Ge–O scission by OH⁻(aq) in the Ge(OH)3-OSiH3 cluster representing the oxide of SiGe, 2 further explicit waters, etchant at 1 mol/L, associative path by ωB97M-V/SMD//B3LYP-D4 (remark: this method missed its lab check; the change with temperature is unreliable) => maximum Gibbs energy rise from the reactants or any minimum to a later transition state at 80 °C 35.4 kJ/mol, base-10 logarithm of the per-bond Eyring rate in s⁻¹ at 80 °C and an etchant concentration of 1 mol L⁻¹ 7.6
amorphous SiO2 with 4.1 OH per nm², band of the symmetric C-H stretch of CH3 bonded to O (one mode per cell) at the reacting site after the step O-H* + SiMe3(OMe) → O-SiMe2(OMe)* + CH4, 1.5 nm² cell by DFT (PBEsol) (remark: one small patch, and a learned potential made the glass; the product may have lower forms) => mean length of the bonds involved in the stretch 1.103 angstrom
clean, 2×1-reconstructed (001) face of germanium, band of the umbrella of GeH3 bonded to Ge (one mode per cell) at the reacting site after the step GeH4(g) → GeH3* + H* (at the two atoms of one dimer (bare Ge and bare Ge)), 2.6 nm² cell by rev-vdW-DF2 (remark: the product may have lower forms) => ω_harm 742 cm^-1
Rh on 1L 1T-ZrS2 (one adsorbed atom) by transition-state theory on HSE06//r2SCAN+rVV10 with r2SCAN+rVV10's prefactor (remark: the same calculation in r2SCAN+rVV10 missed its lab check on barriers) => jump rate per path along the easiest diffusion direction at 25 °C 0.0019 s⁻¹, jump rate per path along the easiest diffusion direction at 100 °C 2.3 s⁻¹, jump rate per path along the easiest diffusion direction at 250 °C 7600 s⁻¹, jump rate per path along the easiest diffusion direction at 400 °C 670000 s⁻¹
rock-salt MgO, Ti_{Mg} center, net spin 0 μB at charge +2 and 1 μB at charge +1 by HISS (remark: this method missed its lab check) => E(1+/2+) - E_VBM 3.29 eV, E_CBM - E(1+/2+) 4.52 eV
thermal ALD of Ni on Ni(111) from Ni(tmeda)Cl2, then O2, then H2, doses: 10 Pa for 2 s then 100 Pa for 10 s then 100 Pa for 10 s, with 5 s purges, tmeda: tetramethylethylenediamine by a mean-field microkinetic model on RPBE//rev-vdW-DF2 (worse than guessing on published processes) (remark: this model missed its lab check; the model has no sink for the precursor's carbon, so any that stays limits growth; the precursor may be bound too weakly, as this method favours another spin; self-limited growth, with solid C favoured) => net per-cycle Ni growth at 300 °C 0.34 atoms/nm²
reaction Rh(EtCp)(cod)* → Rh(cyclo[CH2CH2CHCHCH2CHCHCH])(EtCp)* + H* on Rh(211) precovered with 7.9 O per nm², 1.78 nm² cell, cod: 1,5-cyclooctadiene by harmonic transition-state theory on rev-vdW-DF2 (remark: this method missed its lab check on clean surfaces' barriers; the layer rearranges into a higher form than its reference, and a lower one may exist; may be too fast, as any rise to the separated fragments isn't counted) => base-10 logarithm of the forward reaction rate constant in s⁻¹ at 200 °C 1.5, base-10 logarithm of the forward reaction rate constant in s⁻¹ at 300 °C 3.3, base-10 logarithm of the forward reaction rate constant in s⁻¹ at 400 °C 4.6, log10(sr) at 300 °C, with sr the reactive sticking coefficient without blocking by the layer -1.9
Pt atom inserted into amorphous TaB2, relaxed from the largest voids, mean over sites by DFT (r2SCAN) (remark: this method missed its lab check; a learned potential made the glass; some hops end in hardly any well; single hops understate the barrier to diffusion) => Em of the easiest single hop 2.05 eV, saddle-point solution energy of the lowest-barrier hop vs. bulk Pt 2.53 eV